| Compound | Space group | Case | Theory | Remark | Result |
|---|---|---|---|---|---|
| bare 4H-SiC(11-20) | - | surface Si atom (bonded to 3 C, and to S of the adsorbate; 0.1 Å below the adsorbate-free surface's top heavy atom) beside intact adsorbed EtSH, surface coverage 0.93 nm⁻² | PBEsol ΔSCF on r2SCAN+rVV10 geometries | its lab check passed, but had no case like this; at best metastable, as a reacted form is lower | Si 2p3/2 core ionization energy (relative to the vacuum level of the surface with no adsorbate, calibrated using one experimental peak) 105.66 eV; Si 2p3/2 chemical shift referenced to the substrate's own Si 2p3/2 line 0.09 eV |
| AlN | - | H interstitial complexed with Ca substituting for Al, charge -1, spin 1/2, about Cs symmetry, nucleus: Al with 4 N at 1.82 to 1.91 Å, 3.91 Å from the atom with the most spin, mean of 2 alike | DFT-HSE06 | this charge is never the stable one | ²⁷Al quadrupolar coupling constant -4.21 MHz; EFG asymmetry parameter η 0.86; site spin magnetisation (Voronoi-cell integration) 0.015 electrons; integrated s spin density inside the atomic PAW sphere 0.004 electrons; p-orbital spin population in the atom's PAW sphere 0.008 electrons; d-orbital spin population in the atom's PAW sphere 0.003 electrons |
| cubic Y2O3 | Ia-3 | Si on Y's site, charge +2, C1 but nearly C2 symmetry, local vibrational mode: the 3rd highest of 4 | PBEsol at r2SCAN's lattice | its lab check passed, but had no case like this | harmonic wavenumber 729 cm-1 |
| homogeneous gas reaction CoH(PF3)4 + CH3 → Co(PF3)4 + CH4 (abstraction route) | - | - | ωB97X-D3(BJ) | - | change in entropy from reactants to products at 298 K and 1 bar 13.3 J/(mol K); change in zero-point energy on reaction 15.7 kJ mol⁻¹ |
| a-In–Ga–Zn–O with cation ratio In:Ga:Zn = 4:1:1 | - | O atom (bonded to 2 In and 1 Ga; 2.10 Å from the defect) at interstitial H (charge -1; as a hydroxyl; nearest metals Zn at 2.4 Å, In at 2.7 Å, In at 3.1 Å, Ga at 3.1 Å and Ga at 3.2 Å) | LAK on r2SCAN geometries | such values missed their lab check; a learned potential made the glass; it may ionize in a larger cell; metals trap two of the electrons, and in HSE06 such forms are almost never as stable as charge +1; includes a lasting rearrangement of the glass | NQCC C_Q for ¹⁷O 3.27 MHz |
| rutile SnO2 | P42/mnm | Cr on Sn's site, charge -1, spin 3/2, about D2h symmetry, nucleus: Cr with 6 O at 2.02 to 2.03 Å, part of the defect and with the most spin | DD-PBE0 on HSE06 geometries | not checked against measurements | eQV_zz/h at the ⁵³Cr nucleus -3.49 MHz |
| amorphous LaAlO3 | - | reaction La-O + CH3OH → La-OCH3 + H-O of one molecule with one La-O bond, at one 2.33 Å bond picked as typical, with the attacked La bonded to 7 O, and the leaving O to 1 Al and 2 La at angles of 98° and 131° to the bond | r2SCAN on r2SCAN+rVV10 geometries | barely checked against measurements; a learned potential made the glass; other bonds change too; probably about 0.2 eV too low, to judge by coupled cluster on molecules; the search is unsure in glasses with a metal; the attacked bond doesn't fully break; a higher saddle may lie on the way | E_TS − E(lowest state of the molecule beside the bond) 0.94 eV |
| amorphous indium-gallium oxide (2:1 In:Ga) | - | In atom (bonded to 5 O at 2.02 to 2.30 Å), no defects, quench #4 | r2SCAN with semicore states | such values missed their lab check, which had only other elements; a learned potential made the glass | ¹¹⁵In quadrupolar coupling constant C_Q -357 MHz |
| amorphous In-Ga-Zn oxide (In:Ga:Zn = 1:1:2) | - | O atom (neighbours Zn at 1.97 Å (which has 4 O), Zn at 1.97 Å (4 O), Ga at 2.00 Å (5 O), Zn at 2.08 Å (4 O); 2.56 Å from the defect) at an O vacancy (charge +2; the missing O was bonded to 4 Zn; nearest metals Zn at 1.9 Å, Zn at 2.2 Å, Zn at 2.4 Å, Zn at 2.7 Å and Zn at 2.9 Å), 1 eV broadening, energy scale calibrated to ZnO's measured peak | r2SCAN with half a core hole | not checked against measurements; a learned potential made the glass | cross section at the 1st of 2 maxima in the O K-edge NEXAFS spectrum 0.98 Mb; O K-edge absorption cross section at the 2nd of 2 peaks 0.97 Mb |
| clean (110) surface of AlAs | - | reaction GeH4(g) → GeH3* + H* (dissociative adsorption; GeH3 goes to the Al atom and H to the As atom) at two bonded surface atoms (bare Al and bare As), 1.36 nm² supercell | r2SCAN+rVV10 | - | final-state Ge–Al bond length (new bond) 2.46 Å; final-state H–As bond length (new bond) 1.56 Å |
| Rh(111) (clean surface) | - | I atom (bonded to Ti, and to 3 Rh of the surface; one of 3 alike) of intact adsorbed TiI4, surface coverage 1.01 nm⁻² | r2SCAN ΔSCF on r2SCAN+rVV10 geometries | not checked against measurements; partly dissociated, with a bond stretched by over 18%; at best metastable, as a reacted form is lower | core-level I 3d5/2 binding-energy shift (relative to I bonded to Ti in gaseous titanium tetraiodide, after adding the adsorbate-free surface's work function) -1.11 eV; initial-state part of the I 3d5/2 shift (relative to I bonded to Ti in gaseous titanium tetraiodide, after adding the adsorbate-free surface's work function) 1.36 eV; final-state (screening) part of the I 3d5/2 shift (relative to I bonded to Ti in gaseous titanium tetraiodide, after adding the adsorbate-free surface's work function) -2.47 eV |
| Ni(tmeda)Cl2* + AlH3* → Ni(tmeda)Cl* + AlH3Cl* on NiAl(100) (Al-terminated) | - | tmeda: tetramethylethylenediamine | harmonic transition-state theory on RPBE//rev-vdW-DF2 | - | log₁₀(k_1/s⁻¹), forward step, per site with θ = 1 for each adsorbed reactant, T = 200 °C 7.5; log₁₀(k_1/s⁻¹), forward step, per site with θ = 1 for each adsorbed reactant, T = 300 °C 8.6; log₁₀(k_1/s⁻¹), forward step, per site with θ = 1 for each adsorbed reactant, T = 400 °C 9.3; log10 k_b (s⁻¹ per site, unit coverages) at 300 °C 4.4 |